Calculated properties

- BaMn2As2 (I4/mmm), gap: G0W0, wavelength: 365, period: 100, width: 30, height: 150: r²SCAN with the gap of VASP's G0W0 from r²SCAN, with independent particles n_film(365 nm) 2.82, film k at 365 nm 2.08
- In3GaO6 (R-3): r²SCAN ion-clamped dielectric constant (r²SCAN) 4.23
- Fe3Ir8 (C2/m), (113) surface: r²SCAN vacuum work function 5.2 eV
- LuMoO4 (P-1, #2): r²SCANh static dielectric constant 17
- TaMnPd6 (P4/mmm, #123), (001) facet: r²SCAN surface energy 1.5 J/m2
- Sc2Te (Pnma, #62): r²SCAN+rVV10 magnetization M 0.0 μB per atom
- MgHgTe2 (I-42d, #122): HSE06 theoretical energy gap 1.6 eV
- Mg2Pd5Al (Pbam, #55), (041) facet: r²SCAN vacuum work function 4.4 eV
- Zr2CuSb3 (P-4m2): PBEsol ρ 7.90 g/cm^3, energy relative to competing phases 69 meV atom⁻¹, density of states at the Fermi level 0.60 per eV per atom
- KSc2F7 (Cmmm, #65): HSE06 with independent particles, at 193 nm Δn at 193 nm (HSE06 bands, for hν < direct Eg) 0.036, refractive index n at 193 nm from the HSE06 band structure (below the direct band gap) 1.57
- Sc3Al5O12 (Ia-3d, #230), gap: G0W0, wavelength: 193, thickness: 500: r²SCAN with independent particles and G0W0's gap, at long wavelengths static refractive index in the independent-particle approximation 1.785, Δn(ω→0) in the IPA 0.000
- mitrofanovite Pt3Te4 (R-3m, #166): rev-vdW-DF2 magnetization M 0.0 μB per atom
- NbCo2B (P21/c): r²SCAN maximum on-site magnetic moment 1.28 μB, saturation magnetization 0.00 T, absolute spin polarisation at the Fermi level 0.00 %, energy advantage of parallel spin alignment over the best alternative arrangement -27 meV per magnetic atom
- ThNbC2 (Pnma, #62), (103) facet: r²SCAN+rVV10 surface energy 2.3 J/m2
- InPS4 (I-4, #82): HSE06 high-frequency dielectric constant 4.76, frequency of the lowest Γ-point optical mode 81 1/cm, highest phonon frequency at Γ with the non-analytical term correction 594 1/cm
- half-Heusler ScNiBi, (100) facet, nonmagnetic calculation: r²SCAN+rVV10 (remark: may be polar) surface energy 1.6 J/m2
- BaSnTeO6 (P312, #149): BSE on r²SCAN O K-edge XLD 1.16 Mb, BSE depth of the lowest-energy O K-edge XAS peak below the CBM 1.6 eV
- kotulskite (PdTe) (P63/mmc, #194): r²SCAN+rVV10 magnetization M 0.0 μB per atom
- Ga3O3N (R-3m, #166): r²SCAN ΔHf -1.6 eV per atom
- AgCdGaS3 (Cm, #8): r²SCAN ρ 4.68 g/cm^3, energy relative to competing phases 29 meV atom⁻¹, E_coh per atom 3.26 eV per atom
- Mo2Si (P-31m): linear response in r²SCAN r2SCAN electron-phonon coupling strength 0.39
- Li4Pd3 (I4/mmm, #139): r²SCAN, from the optical spectrum Drude plasma energy ħω_p 6.71 eV
- BaZnOSe (Cmcm, #63): HSEsol ΔHf -1.9 eV per atom
- defect chalcopyrite ZnGa2Te4: HSE06 theoretical energy gap 1.9 eV; vs observed: band gap 1.35 eV (defect chalcopyrite, 298 K, structure assignment uncertain)